Within mBJ, YTaO4 in P-4m2 (on the lattice of BiTaO4) is found to have a hole conductivity effective mass (directional harmonic mean) of 2.056 m0. orthorhombic Ti2Pd2GaSb in Ama2, no. 40 was studied in PBEsol (remark: doubtful: it relaxed to a cell whose proportions differ from the given one's by over 8%), where its hole conductivity effective mass (directional harmonic mean) equals 1.021 m0 and its energy relative to the I-42d ordering equals -1.534 meV per atom. Within PBEsol, trigonal NaLi2AcSb2 in P-3m1, no. 164 is found to have a hole conductivity effective mass (directional harmonic mean) of 0.263 m0, a Hill shear modulus of 31.59 GPa, a VRH-averaged elastic modulus E of 75.11 GPa, a C11 of 86.27 GPa and a C12 of 17.03 GPa. monoclinic C5FeO5 in C2/c, no. 15 was studied in HISS (remark: doubtful), where its hole conductivity effective mass (directional harmonic mean) equals 6.629 m0. trigonal In5Ga3Se8 in P3m1, no. 156 was studied in PBEsol+D3(BJ), where its hole conductivity effective mass (directional harmonic mean) equals 0.173 m0. Within r²SCAN, tetragonal Cu2HgSiS4 in I-42m, no. 121 (external pressure of 2 GPa) is found to have a hole conductivity effective mass (directional harmonic mean) of 0.470 m0. monoclinic AgNCO in P21/m, no. 11 (external pressure of 3 GPa) was studied in HSE06+D3 (remark: doubtful), where its hole conductivity effective mass (directional harmonic mean) equals 1.424 m0. Within vdW-DF-C09, trigonal KNiO6I in P312, no. 149 (remark: doubtful) is found to have a hole conductivity effective mass (directional harmonic mean) of 4.029 m0. orthorhombic C8H4Cr2Se8P2 in Cmce, no. 64 was studied in r²SCAN, where its hole conductivity effective mass (directional harmonic mean) equals 0.820 m0. orthorhombic C4H11NO2S in Pmn21, no. 31 (sheared by +3.38% between the [100] and [001] axes) was studied in r²SCAN+D3(BJ)-ATM, where its hole conductivity effective mass (directional harmonic mean) equals 1.509 m0, its strain energy Es equals 0.432 meV per atom and its τ equals 0.482 GPa. Within r²SCAN, Sr2AlNbO6 in Fm-3m (-1.5% biaxial strain in the (001) plane) (remark: doubtful) is found to have a hole conductivity effective mass (directional harmonic mean) of 1.171 m0. orthorhombic carbon ditelluride in Pbcn, no. 60 (external pressure of 1 GPa) was studied in rVV10 (remark: doubtful: the gap is so narrow that the bands may be inverted), where its hole conductivity effective mass (directional harmonic mean) equals 0.215 m0.